crystal  case  functional  remark  result
amorphous form of InGaZnO$_{4}$  O atom (bonded to 1 Ga and 2 Zn at 1.87 to 2.07 Å), sample 5, generated by quenching, no defect introduced  r2SCAN with semicore states  such values missed their lab check; a learned potential made the glass  ¹⁷O C_Q -4.40 MHz
amorphous In-Ga-Zn oxide (In:Ga:Zn = 2:2:1)  O atom (bonded to 1 In, 2 Ga and 1 Zn; 3.21 Å from the defect) at interstitial H (charge -1; as a hydroxyl; nearest metals Ga at 2.4 Å, In at 2.6 Å, In at 2.7 Å, In at 3.2 Å and In at 3.2 Å)  r²SCAN  such values missed their lab check; a learned potential made the glass; metals trap two of the electrons, and in HSE06 such forms are almost never as stable as charge +1; includes a lasting rearrangement of the glass  ¹⁷O C_Q -2.96 MHz; asymmetry η$_{Q}$ of the quadrupole coupling tensor 0.30
amorphous In-Ga-Zn oxide (In:Ga:Zn = 3:2:1)  O atom (bonded to 1 In and 2 Ga; 3.27 Å from the defect) at an O vacancy holding one H (charge -1; as H on metal; the missing O was bonded to 2 In, 1 Ga and 1 Zn; nearest metals Ga at 2.1 Å, In at 2.1 Å, Zn at 2.4 Å, In at 2.5 Å and In at 3.6 Å)  HSE06 on r2SCAN geometries  such values missed their lab check; a learned potential made the glass; metals trap two of the electrons, and in HSE06 such forms are almost never as stable as charge +1; includes a lasting rearrangement of the glass  ¹⁷O C_Q 4.31 MHz
amorphous InGaZnO_x (In/Ga/Zn molar ratio 3/1/2)  O atom (bonded to 2 In and 2 Zn; to 2 In and 1 Zn without the defect; 3.44 Å from the defect) at interstitial H (charge -1; as a hydroxyl; nearest metals In at 2.4 Å, In at 2.5 Å, Ga at 2.6 Å, Zn at 2.7 Å and Zn at 2.8 Å)  HSE06 on r2SCAN geometries  such values missed their lab check; a learned potential made the glass; metals trap two of the electrons, and in HSE06 such forms are almost never as stable as charge +1  ¹⁷O C_Q 2.82 MHz
amorphous In-Zn-O with In:Zn = 1:3  O atom (bonded to 2 In and 2 Zn; to 3 In and 1 Zn without the defect; 2.83 Å from the defect) at an O vacancy (charge +2; the missing O was bonded to 2 In and 2 Zn; nearest metals In at 1.6 Å, Zn at 2.8 Å, In at 2.8 Å, Zn at 3.2 Å and Zn at 3.2 Å)  LAK on r2SCAN geometries  such values missed their lab check; a learned potential made the glass; includes a lasting rearrangement of the glass  ¹⁷O C_Q 2.20 MHz
amorphous form of Ga$_{2}$O$_{3}$  O atom (bonded to 3 Ga; 2.80 Å from the defect) at an O vacancy holding one H (charge +1; as H on metal; the missing O was bonded to 3 Ga; nearest metals Ga at 1.7 Å, Ga at 1.8 Å, Ga at 2.4 Å, Ga at 3.0 Å and Ga at 3.1 Å)  LAK on r2SCAN geometries  such values missed their lab check; a learned potential made the glass; includes a lasting rearrangement of the glass  ¹⁷O C_Q 6.06 MHz